1. Cs₂AgBr in P4/mmm: r2SCAN meta-GGA hole effective mass (harmonic mean over directions) 0.377 m₀
2. InSiCN in P3m1: MVS hole effective mass (harmonic mean over directions) 0.560 m₀
3. Sc₂ZnGeN₄ in I4̄: r2SCAN meta-GGA (remark: doubtful) hole effective mass (harmonic mean over directions) 3.296 m₀
4. BaMg₃O₄ in Cmmm: mBJ hole effective mass (harmonic mean over directions) 1.181 m₀
5. YLuAl2O6 in R-3: r2SCAN meta-GGA hole effective mass (harmonic mean over directions) 1.318 m₀
6. InAlGa2Sb4 in Amm2: r2SCAN meta-GGA hole effective mass (harmonic mean over directions) 0.079 m₀
7. Cs₂PdSe₂ in Immm: GGA-PBEsol hole effective mass (harmonic mean over directions) 1.029 m₀, Voigt–Reuss–Hill shear modulus 11.02 GPa, Young's modulus (Voigt–Reuss–Hill average) 29.32 GPa, Hill-averaged Poisson ratio 0.331, longitudinal sound speed in the polycrystalline material 2.781 km/s
8. ordered Sn₀.₄Si₀.₃Ge₀.₃ in Cm: HSE06 hybrid DFT hole effective mass (harmonic mean over directions) 0.086 m₀, mixing enthalpy with respect to C2/m Sn₂Si₃ and C2/m Sn₂Ge₃ 8.130 meV per atom
9. NaLiTe in P4₂/mmc: GGA-PBEsol hole effective mass (harmonic mean over directions) 0.558 m₀, Voigt–Reuss–Hill shear modulus 11.18 GPa, Young's modulus (Voigt–Reuss–Hill average) 28.95 GPa, C11 41.51 GPa, C12 13.55 GPa
10. CsYSe2 in P-3m1: GGA-PBEsol hole effective mass (harmonic mean over directions) 0.424 m₀, Voigt–Reuss–Hill shear modulus 20.92 GPa, Young's modulus (Voigt–Reuss–Hill average) 52.96 GPa, C11 65.36 GPa, C12 23.13 GPa
11. CsRbSe in F-43m: r2SCAN meta-GGA (remark: doubtful) hole effective mass (harmonic mean over directions) 2.355 m₀
12. KSbSe2 in R-3m: r2SCAN meta-GGA (remark: doubtful) hole effective mass (harmonic mean over directions) 1.149 m₀
13. InAlO₃ in R3̄: TASK hole effective mass (harmonic mean over directions) 2.079 m₀
14. Tl2AgIrCl6 in P-3m1: GGA-PBEsol hole effective mass (harmonic mean over directions) 1.699 m₀, Voigt–Reuss–Hill shear modulus 4.98 GPa, Young's modulus (Voigt–Reuss–Hill average) 13.35 GPa, C11 27.61 GPa, C12 10.74 GPa
15. CaMg₂P₂ in P3̄m1: GLLB-SC hole effective mass (harmonic mean over directions) 0.430 m₀
16. MgPbSe₂ in Pmn2₁: SCAN+rVV10 hole effective mass (harmonic mean over directions) 0.565 m₀
17. B₂CTe in I4̄2d: GLLB-SC hole effective mass (harmonic mean over directions) 0.414 m₀
18. SrCa₃TeS₃ in Amm2: GGA-PBEsol hole effective mass (harmonic mean over directions) 0.404 m₀, Voigt–Reuss–Hill shear modulus 33.94 GPa, Young's modulus (Voigt–Reuss–Hill average) 83.70 GPa, highest Γ-point phonon frequency of the simulation cell 262.4 cm^-1, mixing enthalpy with respect to Cmmm SrCa₃S₄ and Cmmm SrCa₃Te₄ 60.69 meV per atom, Hill-averaged Poisson ratio 0.233
19. Sr2GeTe2F2 in P-4m2: r2SCAN meta-GGA hole effective mass (harmonic mean over directions) 0.645 m₀
20. NaCaScF₆ in P3: DFT-LDA (remark: doubtful) hole effective mass (harmonic mean over directions) 4.145 m₀
21. SrPbLaTaO6 in Cm: OFR2 (remark: doubtful) hole effective mass (harmonic mean over directions) 2.192 m₀
22. RbNaMg₂Sb₂ in P4mm: TPSS (remark: doubtful) hole effective mass (harmonic mean over directions) 0.518 m₀
23. MgZn₄Se₃Te₂ in Cm: GGA-PBEsol hole effective mass (harmonic mean over directions) 0.244 m₀
24. ScGa₂AlN₄ in Amm2: GGA-PBEsol hole effective mass (harmonic mean over directions) 1.666 m₀, Voigt–Reuss–Hill shear modulus 73.74 GPa, Young's modulus (Voigt–Reuss–Hill average) 193.9 GPa, Hill-averaged Poisson ratio 0.315, longitudinal sound speed in the polycrystalline material 7.637 km/s
25. InSbSe₃ in Cmc2₁: r2SCAN+D3(BJ) hole effective mass (harmonic mean over directions) 0.440 m₀
26. SrSnF₆ in R3̄m: r2SCAN meta-GGA (remark: doubtful) hole effective mass (harmonic mean over directions) 2.718 m₀
27. Pb2AlTaO6 in Pmm2: GGA-PBEsol hole effective mass (harmonic mean over directions) 0.460 m₀
28. Cd3Zn2S3Se2 in R3m: HLE17 hole effective mass (harmonic mean over directions) 0.446 m₀
29. Sb2OSSe in C2/m: r2SCAN+D3(BJ) hole effective mass (harmonic mean over directions) 0.940 m₀
30. Zn₃STe₂ in Cmc2₁: r2SCAN meta-GGA hole effective mass (harmonic mean over directions) 0.392 m₀
31. ScPS2Se2 in C2: DFT-LDA hole effective mass (harmonic mean over directions) 1.089 m₀, Voigt–Reuss–Hill shear modulus 19.02 GPa, Young's modulus (Voigt–Reuss–Hill average) 47.94 GPa, Hill-averaged Poisson ratio 0.260, longitudinal sound speed in the polycrystalline material 4.026 km/s
32. Cd2GeSiAs4 in I-4: TASK hole effective mass (harmonic mean over directions) 0.164 m₀